Calculated properties

Q: What does GW (G0W0 from PBEsol) give for rhombohedral LaRbSe₂ (R3̄m)?
A: The calculated band gap is 3.18 eV.

Task: estimate the rVV10 result for C5H5BrNO4Re (P-1).
Answer: calculated band gap 2.96 eV